{"formula": "δ-Cr", "case": "point defect Y_Cr (12-fold site), 1 in 32", "xc": "revTPSS", "remark": "doubtful: it includes the strain energy of another functional's geometry", "substitutional energy [eV]": 4.52}
{"formula": "Nb2Sn3S6Se4", "sg": "P1", "case": "Ta substituting for Sn (next to 4 S and 2 Se), 1 in 6", "xc": "DFT (LDA)", "remark": "doubtful: it includes the strain energy of another functional's geometry", "substitutional energy [eV]": -1.63}
{"formula": "PdAgTl2Cl6", "sg": "Fm-3m", "case": "neutral Tl vacancy, 40-atom cell", "xc": "MGGAC", "D(E) averaged from about 0.4 eV below to about 0.4 eV above EF [states/eV per atom]": 0.257}
{"formula": "TiMnCu4Ga2", "sg": "No. 123", "xc": "DFT-PBEsol", "a-axis lattice constant [Å]": 4.221, "c [Å]": 5.762}
{"formula": "MnC2O6", "sg": "R-3", "case": "sheet, 1 layer", "xc": "HISS", "me* [m_e]": 5.51}
{"formula": "Nb5Mo4", "sg": "No. 164", "case": "(10-10) slab, 7.8 Å film", "xc": "BEEF-vdW", "D(E) averaged from about 0.2 eV below to about 0.2 eV above EF [states/eV per atom]": 0.929}
{"formula": "SrNi2P2", "sg": "No. 139", "case": "(100) slab, 7.8 Å film", "xc": "DFT (r2SCAN)", "mean NN distance [Å]": 2.376, "separation of the film's two opposite outermost atomic planes [Å]": 5.669, "shortest nearest-neighbor distance [Å]": 2.142}
{"formula": "LaAuAgGe2", "sg": "No. 119", "xc": "DFT-PBEsol", "ΔEf [eV atom⁻¹]": -0.60}
{"formula": "V3Ir", "sg": "No. 225", "xc": "DFT (r2SCAN)", "a-axis lattice constant [Å]": 5.967}
{"formula": "La2NiAl4Ge2", "sg": "No. 139", "case": "(101) slab, 8.3 Å film", "xc": "DFT-PBEsol", "work function Φ [eV]": 3.54}
{"formula": "Sc2Pd2Sn", "sg": "P4/mbm", "case": "Sb substituting for Sn, 1 in 6", "xc": "DFT (r2SCAN)", "remark": "doubtful", "substitutional energy [eV]": -0.20}
{"formula": "MnFe9CoPt", "sg": "No. 99", "case": "point defect Ag_Fe (site 2 of 6), 1 in 18", "xc": "DFT-PBEsol", "remark": "doubtful", "total spin magnetic moment of the cell [Bohr magnetons]": 47.85}
{"formula": "NpOI", "sg": "No. 129", "case": "point defect Te_I, 1 in 8", "xc": "rVV10", "a-axis lattice constant [Å]": 4.054, "average distance from the dopant site to its 17 nearest neighbors [Å]": 3.808, "volume change per atom [%]": -0.625}
{"formula": "Sr2Zn2Sb2O", "sg": "No. 194", "case": "point defect V_O^0, 42-atom cell", "xc": "DFT (r2SCAN)", "largest displacement of a host atom [Å]": 0.611}
{"formula": "Ir5CoAl4", "sg": "No. 123", "case": "(110) slab, 8.4 Å film", "xc": "hybrid DFT (HSE06)", "D(E) averaged from about 0.2 eV below to about 0.2 eV above EF [states/eV per atom]": 0.299, "degree of spin polarisation around EF [%]": 16.84, "maximum local spin moment [Bohr magnetons]": 2.532}
{"formula": "Al3In5P8", "sg": "No. 12", "xc": "DFT (r2SCAN)", "average nearest-neighbor distance around Al (CN = 6) [Å]": 2.616, "average nearest-neighbor distance around In (CN = 6) [Å]": 2.741}